Computed values

The reaction Si-C + NH3 → Si-NH2 + H-C of one molecule with one Si-C bond in Si28B24N54C8H10 model of amorphous SiBCN with 8 at.% hydrogen (at one 1.77 Å bond picked for a low transition state and for a low product, with the attacked Si bonded to 2 N and 1 C, and the leaving C to 1 B and 2 Si at angles of 110° and 117° to the bond) was studied in PBE0-D3(BJ) on r²SCAN+rVV10 geometries (remark: the glass is a bond-switching model; this glass's gap and easiest reactions may be those of defects), where its calculated gap of the cell at Γ (before the molecule comes) equals 4.09 eV and its calculated gap of the cell at Γ (with the molecule beside it, before it reacts) equals 4.01 eV.

Within PBE0-D3(BJ) on r²SCAN+rVV10 geometries, the reaction Si-N + NH3 → Si-NH2 + H-N of one molecule with one Si-N bond in amorphous Si2N2O network (one representative bond, d(Si–N) = 1.75 Å, forming ∠Si–N–Si = 90° and 151°, attacked Si bound to 4 N, leaving N to 3 Si) (remark: a learned potential made the glass) is found to have a calculated gap of the cell at Γ (before the molecule comes) of 4.96 eV, a calculated gap of the cell at Γ (with the molecule beside it, before it reacts) of 5.04 eV and a calculated gap of the cell at Γ (in the product) of 5.06 eV.

The reaction P=O + NH3 → P(NH2)-OH of one molecule with one P=O bond in borophosphosilicate glass (Si28B6P4O75, B:P:Si = 3:2:14) (at one 1.45 Å bond picked for a low transition state, with the attacked P bonded to O at 1.45, O at 1.56, O at 1.57 and O at 1.58 Å, and the double bond's O to P at 1.45 Å, the 2nd of 2 such) was studied in PBE0-D3(BJ) on r²SCAN+rVV10 geometries (remark: the glass is a bond-switching model), where its calculated gap of the cell at Γ (before the molecule comes) equals 7.77 eV, its calculated gap of the cell at Γ (with the molecule beside it, before it reacts) equals 6.68 eV, its calculated gap of the cell at Γ (at the transition state) equals 6.90 eV and its calculated gap of the cell at Γ (in the product) equals 6.73 eV.

Within r²SCAN+rVV10, the reaction Al-N + HF → Al-F + H-N of one molecule with one Al-N bond in amorphous AlN network (at one 1.86 Å bond picked for a low product, with the attacked Al bonded to 4 N, and the leaving N to 4 Al at angles of 94°, 101° and 139° to the bond) (remark: a learned potential made the glass; the molecule falls apart with no barrier; the attacked bond doesn't fully break) is found to have a calculated gap of the cell at Γ (in the product) of 3.11 eV.

The reaction Si-O + NH3 → Si-NH2 + H-O of one molecule with one Si-O bond in porous low-k organosilicate glass (SiCOH) with two methyl groups per three Si atoms (simulated as Si27C18O45H54) (for one 1.64 Å Si–O bond selected for low transition-state energy, attacked Si coordinated by 3 O and 1 C, leaving O by 2 Si, Si–O–Si angle 131°) was studied in PBE0-D3(BJ) on r²SCAN+rVV10 geometries (remark: the glass is a bond-switching model), where its calculated gap of the cell at Γ (before the molecule comes) equals 7.77 eV, its calculated gap of the cell at Γ (with the molecule beside it, before it reacts) equals 6.38 eV, its calculated gap of the cell at Γ (at the transition state) equals 6.68 eV and its calculated gap of the cell at Γ (in the product) equals 7.29 eV.

The reaction Si-O + HF → Si-F + H-O of one molecule with one Si-O bond in amorphous Zn2SiO4 network (attack on the Si of one SiO4 unit, at a 1.65 Å bond selected for a low-lying product, leaving O shared by 1 Si and 2 Zn at 119° and 123° to that bond) was studied in PBE0-D3(BJ) on r²SCAN+rVV10 geometries (remark: a learned potential made the glass), where its calculated gap of the cell at Γ (before the molecule comes) equals 4.85 eV.

The reaction Si-N + HF → Si-F + H-N of one molecule with one Si-N bond in amorphous Si3N4 network (breaking one 1.63 Å bond, chosen for its low saddle-point energy, between an attacked Si with 4 N ligands and a leaving N linking 2 Si at an angle of 113°) was studied in r²SCAN+rVV10 (remark: a learned potential made the glass; the molecule splits at another bond first; the attacked bond doesn't fully break), where its calculated gap of the cell at Γ (in the product) equals 3.15 eV.

Within PBE0-D3(BJ) on r²SCAN+rVV10 geometries, the reaction Si-H + HBr → Si-Br + H2 of one molecule with one Si-H bond in amorphous hydrogenated silicon nitride (SiN:H) with 20 atomic percent hydrogen (simulation cell Si44N62H26) (one representative bond, length 1.47 Å, reacting Si center with 1 H and 3 N neighbors, departing H with 1 Si) (remark: the glass is a bond-switching model) is found to have a calculated gap of the cell at Γ (before the molecule comes) of 6.01 eV, a calculated gap of the cell at Γ (with the molecule beside it, before it reacts) of 5.65 eV and a calculated gap of the cell at Γ (in the product) of 5.86 eV.

Within PBE0-D3(BJ) on r²SCAN+rVV10 geometries, the reaction Zn-O + HF → Zn-F + H-O of one molecule with one Zn-O bond in amorphous InGaZnO4 network (at one 2 Å bond picked for a low transition state, with the attacked Zn bonded to 4 O, and the leaving O to 1 Ga, 2 Zn and 1 In at angles of 111°, 120° and 122° to the bond) (remark: a learned potential made the glass; the molecule falls apart with no barrier) is found to have a calculated gap of the cell at Γ (in the product) of 3.31 eV.

Within PBE0-D3(BJ) on r²SCAN+rVV10 geometries, the reaction In-O + HF → In-F + H-O of one molecule with one In-O bond in amorphous In2O3 (at one 2.18 Å bond picked as typical, with the attacked In bonded to 6 O, and the leaving O to 4 In at angles of 102°, 104° and 128° to the bond) (remark: a learned potential made the glass) is found to have a calculated gap of the cell at Γ (before the molecule comes) of 2.79 eV.

Within PBE0-D3(BJ) on r²SCAN+rVV10 geometries, the reaction Al-O + HF → Al-F + H-O of one molecule with one Al-O bond in amorphous Zr2Al2O7 network (one 1.76 Å bond screened for low product energy, nearest neighbours 4 O for the attacked Al and 3 Al for the leaving O, whose remaining bonds lie 116° and 141° from this one) (remark: a learned potential made the glass) is found to have a calculated gap of the cell at Γ (before the molecule comes) of 6.10 eV.

Within PBE0-D3(BJ) on r²SCAN+rVV10 geometries, the reaction Si-H + H2O → Si-OH + H2 of one molecule with one Si-H bond in hydrogenated amorphous silicon carbide (SiC:H) with 42% H (modelled as Si40C44H60) (at one 1.49 Å bond picked for a low transition state, with the attacked Si bonded to H at 1.49, C at 1.86, C at 1.90 and C at 1.92 Å, and the leaving H to 1 Si) (remark: the glass is a bond-switching model) is found to have a calculated gap of the cell at Γ (before the molecule comes) of 4.32 eV, a calculated gap of the cell at Γ (with the molecule beside it, before it reacts) of 4.33 eV, a calculated gap of the cell at Γ (at the transition state) of 4.38 eV and a calculated gap of the cell at Γ (in the product) of 4.35 eV.

The reaction Y-O + H2O → Y-OH + H-O of one molecule with one Y-O bond in amorphous Y2Si2O7 (at one 2.26 Å bond picked for a low product, with the attacked Y bonded to 8 O, and the leaving O to 1 Si and 2 Y at angles of 98° and 141° to the bond) was studied in r²SCAN+rVV10 (remark: a learned potential made the glass), where its calculated gap of the cell at Γ (before the molecule comes) equals 4.72 eV and its calculated gap of the cell at Γ (with the molecule beside it, before it reacts) equals 4.80 eV.

The reaction Si-O + HBr → Si-Br + H-O of one molecule with one Si-O bond in organosilicate glass (SiCOH) with CH3/Si = 1 (Si22C22O33H66 model) (at a typical Si–O–Si linkage of 133°, breaking bond 1.63 Å, target Si bonded to 3 O and 1 C, leaving O to 2 Si) was studied in PBE0-D3(BJ) on r²SCAN+rVV10 geometries (remark: the glass is a bond-switching model), where its calculated gap of the cell at Γ (before the molecule comes) equals 7.60 eV, its calculated gap of the cell at Γ (with the molecule beside it, before it reacts) equals 7.54 eV, its calculated gap of the cell at Γ (at the transition state) equals 6.64 eV and its calculated gap of the cell at Γ (in the product) equals 7.54 eV.

Within PBE0-D3(BJ) on r²SCAN+rVV10 geometries, the reaction Hf-O + HBr → Hf-Br + H-O of one molecule with one Hf-O bond in amorphous HfO2 (at one 1.92 Å bond picked for a low transition state, with the attacked Hf bonded to 7 O, and the leaving O to 2 Hf at an angle of 113° to the bond) (remark: a learned potential made the glass; the molecule falls apart with no barrier; the attacked bond doesn't fully break) is found to have a calculated gap of the cell at Γ (in the product) of 5.70 eV.

Within PBE0-D3(BJ) on r²SCAN+rVV10 geometries, the reaction Si-Si + NH3 → Si-NH2 + H-Si of one molecule with one Si-Si bond in hydrogenated amorphous Si network (H12Si108) in which 10% of the atoms are H (single site chosen for low TS energy: bond length 2.49 Å, attacked Si bound to 4 Si, leaving Si bound to 4 Si at 82°, 111° and 132° to the reacting bond) (remark: a learned potential made the glass) is found to have a calculated gap of the cell at Γ (before the molecule comes) of 2.44 eV, a calculated gap of the cell at Γ (with the molecule beside it, before it reacts) of 2.44 eV and a calculated gap of the cell at Γ (in the product) of 2.39 eV.